Simulation summary

| compound | symmetry | theory | hyperbolic window width ΔE [eV] | chroma | color coordinate L* | a* (+ red, − green) | colour coordinate b* | lowest plasma energy Ep over electric-field directions [eV] |
|---|---|---|---|---|---|---|---|---|
| tetragonal LuB2C2 | P4/mbm, #127 | r²SCAN+rVV10 | 0.15 | 19 | 64 | 11 | 16 | 5.31 |
| cubic RhO2 | Pa-3, #205 | r2SCAN meta-GGA | 0.00 | 4 | 59 | 0.00 | -4 | 2.42 |
| tetragonal SrAu2Al2 | P4/nmm, #129 | r2SCAN meta-GGA | 0.00 | 2 | 86 | -1 | 1 | 3.35 |
| tetragonal ScTiRh5P2 | P4/mmm, #123 | r2SCAN meta-GGA | 0.00 | 1 | 82 | 1 | 0.00 | 2.87 |
| hexagonal Hf2InB2 | P-6m2, #187 | r²SCAN+rVV10 | 0.00 | 1 | 73 | 1 | 0.00 | 2.25 |
| tetragonal InBi | P4/nmm, #129 | r2SCAN meta-GGA | 0.00 | 8 | 87 | -5 | 6 | 2.70 |
| WGaAl4 | P6322 | r2SCAN meta-GGA | 0.00 | 4 | 81 | -4 | 1 | 3.53 |
| rhombohedral Zr3Al2C4 | R-3m, #166 | r²SCAN+rVV10 | 0.62 | 11 | 65 | 6 | 10 | 1.91 |